Task: estimate the rev-vdW-DF2 result for CHCC* on Si-terminated CoSi2(111).
Answer: shortest bond from adsorbate C to surface Si 1.84 Å, shortest bond from adsorbate C to surface Co 2.05 Å, longest C-C bond length within the adsorbate 1.51 Å and C-H bond length within the adsorbate 1.09 Å

Q: What does rev-vdW-DF2 give for CH3C adsorbed on Si-terminated tetragonal MoSi2(112)?
A: The shortest bond from adsorbate C to surface Si is 1.83 Å, the shortest bond from adsorbate C to surface Mo is 2.33 Å, the C-C bond length within the adsorbate is 1.52 Å and the C-H bond length within the adsorbate is 1.10 Å.

Q: What does rev-vdW-DF2 give for COH adsorbed on the NiSi (010) facet terminated by nickel and silicon (b axis shortest, c axis longest)?
A: The shortest bond from adsorbate C to surface Si is 1.88 Å, the shortest bond from adsorbate C to surface Ni is 2.24 Å, the C-O bond length within the adsorbate is 1.37 Å and the O-H bond length within the adsorbate is 0.98 Å.

Q: What does rev-vdW-DF2 give for adsorbed CH3CH2CHC on the Si termination of C49-TiSi2(021) (indexed with a < c < b)?
A: The shortest bond from adsorbate C to surface Si is 1.84 Å, the shortest bond from adsorbate C to surface Ti is 2.27 Å and the longest C-C bond length within the adsorbate is 1.53 Å.